Calculated properties

Calculations on the (100) facet of Pt$_5$Ta in Cmmm, No. 65 (slab thickness = 9.8 Å) with HSE06 hybrid DFT yield a vacuum work function of 5.13 eV.
With r2SCAN meta-GGA, we obtain for the (11-20) facet of Y$_2$NO in R-3m, No. 166 (slab thickness = 10.2 Å) a vacuum work function of 3.08 eV.
With vdW-DF-cx, we obtain for the (10-10) surface of MgPdGa in P-62m (14.9 Å film) a vacuum work function of 4.00 eV.
Calculations on the (110) facet of Rh$_2$WMg in P4/mmm, No. 123 (slab thickness = 8.1 Å) with HSE06 hybrid DFT yield a vacuum work function of 4.63 eV.